DFT results

- monoclinic P21/c HfO2 with 12.5% of the cation sites substituted by Mo and 6.25% left vacant for charge compensation, fully relaxed Hf26Mo4O64 supercell, one special quasi-random structure: DFT (PBEsol) mean strain-clamped static permittivity, electronic plus ionic 20.3, lowest principal clamped static permittivity ε^S 16.6, intermediate principal static dielectric constant (strain-clamped) 21.9, largest principal static dielectric constant at fixed strain 22.5
- polar orthorhombic (Pca21) HfO2 with Al on 6.25% of the cation sites and Ta on 6.25% of the cation sites, (001) film at -2% biaxial strain, one quasi-random Hf28Al2Ta2O64 cell: DFT-LDA (remark: not checked against measurements) mean strain-clamped static permittivity, electronic plus ionic 20.4, out-of-plane static dielectric constant at fixed strain 21.0, ⟨ε∞⟩ 5.17, static relative permittivity εr along the long axis a at constant strain 18.2, static dielectric constant along b at fixed strain 22.1, ε33^S (static, polar axis c) 21.0
- 8-formula-unit SrTiO3 perovskite supercell with 7 Ba substituted for Sr, single-domain crystal at 0 K modeled by one zero-stress SQS, strain held fixed, space group R3m, pseudocubic lattice constants a ≤ b ≤ c: r2SCAN+rVV10 with PBEsol's Born charges and ε∞ (remark: this method missed its lab check; the cell is polar, so this may be a frozen ferroelectric's response; omits the quantum motion that keeps real SrTiO3 non-polar) mean static dielectric constant ε0 57.6, a-axis static dielectric constant 57.6, total (electronic + ionic) dielectric constant along b 57.6, static dielectric constant along c 57.6
- monoclinic (P21/c) ZrO2 with Y on 12.5% of the cation sites, Ti on 6.25% of the cation sites and compensating vacancies on 3.12% of the O sites, stress-free, one quasi-random Zr26Y4Ti2O62 cell: DFT-LDA mean strain-clamped static permittivity, electronic plus ionic 19.7, lowest principal clamped static permittivity ε^S 16.2, intermediate principal static dielectric constant (strain-clamped) 20.4, largest principal static dielectric constant at fixed strain 22.5
- TiO2:Sc (rutile, 2 Sc_Ti + 1 V_O in 8 f.u.), lowest in energy of the configurations sampled, (110) film fully strained on SnO2, Cm structure, undistorted rutile axes a ≤ b, monodomain at 0 K with strain held fixed: DFT (PBEsol) (remark: the same calculation in r2SCAN+rVV10 missed its lab check; for one orientation of the dopants; the cell is polar, so this may be a frozen ferroelectric's response; undoped rutile TiO2 comes out much too soft) mean static dielectric constant ε0 58.2, out-of-plane static κ 30.0, a-axis static dielectric constant 44.0, total (electronic + ionic) dielectric constant along b 45.7, static dielectric constant along c 84.8
- ZrO2:(Sc,Nb) in the polar Pca2₁ phase, on 3.12% and 3.12% of cation sites respectively, fully relaxed Zr30ScNbO64 supercell, one special quasi-random structure: HSE06 hybrid DFT mean strain-clamped static permittivity, electronic plus ionic 25.3, static relative permittivity εr along the long axis a at constant strain 21.3, static dielectric constant along b at fixed strain 27.3, ε33^S (static, polar axis c) 27.2
- Mg-doped, O-deficient tetragonal HfO2 (P42/nmc) with Mg on 6.25% of cation sites and compensating vacancies on 3.12% of O sites, epitaxially strained to the (001) plane of the polar phase at 0% biaxial strain, in its own lowest-energy orientation, single Hf30Mg2O62 SQS: DFT-LDA (remark: the same calculation in r2SCAN+rVV10 missed its lab check; the tetragonal cell is distorted, and is tetragonal only on average) mean strain-clamped static permittivity, electronic plus ionic 31.2, static ε^S33 in the film frame, with the fourfold axis in the film plane 34.3, lowest principal clamped static permittivity ε^S 20.4, intermediate principal static dielectric constant (strain-clamped) 34.2, largest principal static dielectric constant at fixed strain 39.0
- La/Ta co-doped tetragonal HfO2 (P42/nmc) with 12.5% La and 12.5% Ta on the cation sites, fully relaxed Hf24La4Ta4O64 supercell, one special quasi-random structure: r2SCAN meta-GGA (remark: the same calculation in r2SCAN+rVV10 missed its lab check; the tetragonal cell is distorted, and is tetragonal only on average) mean strain-clamped static permittivity, electronic plus ionic 40.9, lowest principal clamped static permittivity ε^S 21.8, intermediate principal static dielectric constant (strain-clamped) 41.0, largest principal static dielectric constant at fixed strain 60.0
- dual cation-doped m-Hf0.5Zr0.5O2 (P21/c) with Y on 6.25% and Ge on 3.12% of cation sites and charge-compensating vacancies on 1.56% of O sites, fully relaxed Zr15Hf14Y2GeO63 supercell, one special quasi-random structure: DFT-LDA mean strain-clamped static permittivity, electronic plus ionic 18.1, lowest principal clamped static permittivity ε^S 15.2, intermediate principal static dielectric constant (strain-clamped) 18.8, largest principal static dielectric constant at fixed strain 20.4
- zirconium-doped Pca2_1 HfO2 (50% of cation sites) with the dopants filling neighbouring cation planes perpendicular to the polar c axis successively, Hf16Zr16O64 cell at its equilibrium lattice parameters: DFT-LDA mean strain-clamped static permittivity, electronic plus ionic 22.7, static relative permittivity εr along the long axis a at constant strain 20.1, static dielectric constant along b at fixed strain 25.1, ε33^S (static, polar axis c) 23.0
- HfO2:(Y,Nb) in the polar Pca2₁ phase, on 12.5% and 12.5% of cation sites respectively, fully relaxed Hf24Y4Nb4O64 supercell, one special quasi-random structure: DFT (PBEsol) mean strain-clamped static permittivity, electronic plus ionic 25.0, static relative permittivity εr along the long axis a at constant strain 22.1, static dielectric constant along b at fixed strain 27.8, ε33^S (static, polar axis c) 25.3
- HfO2 with the monoclinic P21/c structure, Ca acceptors on 3.12% of the cation sublattice, O-site vacancies (1.56%) providing charge compensation, epitaxially strained to the (111) plane of the polar phase at 0% biaxial strain, in its own lowest-energy orientation, single Hf31CaO63 SQS: DFT (PBEsol) (remark: not checked against measurements; the monoclinic phase is strongly distorted) mean strain-clamped static permittivity, electronic plus ionic 25.5, εr,⊥ (static, clamped), long axis ~55° and twofold axis ~55° to the film's normal, normal within its acute angle 20.8, ⟨ε∞⟩ 4.87, lowest principal clamped static permittivity ε^S 16.0, intermediate principal static dielectric constant (strain-clamped) 22.8, largest principal static dielectric constant at fixed strain 37.6